Simulation summary

At the r2SCAN meta-GGA level, hexagonal GdSi<sub>2</sub> shows an electrons per atom (filled shells, Gd 5d) of 2.4, a band centre from the Fermi level (filled shells, Gd 5d) of -2.97 eV, an electrons per atom (filled shells, Gd 4f) of 7.1, a band centre from the Fermi level (filled shells, Gd 4f) of -5.31 eV, an electrons per atom (filled shells, Si 3p) of 2.8 and a band centre from the Fermi level (filled shells, Si 3p) of -4.34 eV.
According to r2SCAN meta-GGA, orthorhombic BaCu<sub>2</sub>SiS<sub>4</sub> in I222 has a field gradient Vzz (Ba) of 6.30 ×10²¹ V/m², a field gradient's asymmetry (Ba) of 0.42, a quadrupole coupling size (Ba) of 35.9 MHz, a highest NQR line (Ba) of 18.5 MHz, a field gradient Vzz (Cu) of -9.71 ×10²¹ V/m² and a field gradient's asymmetry (Cu) of 0.08.
At the r2SCAN meta-GGA level, monoclinic Ca<sub>3</sub>ZrNb<sub>2</sub>N<sub>6</sub> in C2/m (remark: metallic, and in good metals electrons carry most of the heat) shows a bulk over shear modulus of 1.36, a longitudinal sound speed of 8.48 km/s, a transverse sound speed of 5.17 km/s, a mean sound speed of 5.71 km/s, a Debye temperature of 733 K and a minimum lattice thermal conductivity of 1.9 W/(m K).
At the HSE06 hybrid DFT level, Ni2AlO2(BO3) in Pbam shows a calculated band gap of 4.81 eV.
According to r2SCAN meta-GGA, rhombohedral Sc<sub>4</sub>PdPt<sub>2</sub>Zn in R-3m has a unscreened plasma energy of free electrons of 4.85 eV, a least unscreened plasma energy over polarisations of 4.56 eV, a lowest plasmon of 13.00 eV, a plasmonic quality −ε1/ε2 at 633 nm of 0.61, a sunlight absorbed by an opaque piece of 40 % and a daylight through a 10 nm film of 57 %.
At the r2SCAN meta-GGA level, trigonal LaRhIrO<sub>6</sub> in P-31c shows a field gradient Vzz (O) of -6.14 ×10²¹ V/m², a field gradient's asymmetry (O) of 0.80, a quadrupole coupling size (O) of 3.80 MHz and a highest NQR line (O) of 1.04 MHz.
At the r2SCAN+rVV10 level, orthorhombic LiCuPaTe<sub>3</sub> in Cmcm shows an energy of formation of -0.83 eV per atom.
According to r2SCAN+rVV10, monoclinic TaVTe<sub>3</sub> in C2/m has a bulk modulus of 34 GPa.
According to r2SCAN+rVV10 shifted to the HSE06 gap, orthorhombic Rb<sub>2</sub>BeHfSe<sub>4</sub> in Fddd has a refractive index at long wavelengths of 2.10, an electronic permittivity of 4.40, a refractive index at 589 nm of 2.20, a birefringence at long wavelengths of 0.154, a birefringence at 589 nm of 0.192 and a Abbe number of 15.
According to r2SCAN meta-GGA, orthorhombic Mn<sub>2</sub>Pd<sub>7</sub>Au<sub>2</sub> in Imm2 has an electrons per atom (filled shells, Mn 3d) of 5.4, a band centre from the Fermi level (filled shells, Mn 3d) of -2.90 eV, an electrons per atom (filled shells, Pd 4d) of 9.4, a band centre from the Fermi level (filled shells, Pd 4d) of -2.37 eV, an electrons per atom (filled shells, Au 5d) of 9.7 and a band centre from the Fermi level (filled shells, Au 5d) of -4.14 eV.
According to r2SCAN+rVV10, orthorhombic CsAu<sub>2</sub>As in Cmcm has a distance to the next valence band of 0.00 eV.
According to r2SCAN meta-GGA, the Mössbauer hyperfine parameters of 189Os in tetragonal CsNaOsO<sub>4</sub> in I-4 has an isomer shift against a source of ¹⁸⁹Ir (Os) of -3.33 mm/s.